formula	symmetry	case	method	result
rhombohedral Co2Ag3	R-3m, #166	-	MACE-MPA-0 (machine-learned potential)	lowest zone-centre optic mode frequency (negative when imaginary) 43.32 1/cm
hexagonal K3Cl2I	P-6m2, #187	P = 2 GPa	DFT (LDA)	lowest zone-centre optic mode frequency (negative when imaginary) 66.57 1/cm; mean clamped-ion dielectric constant 2.898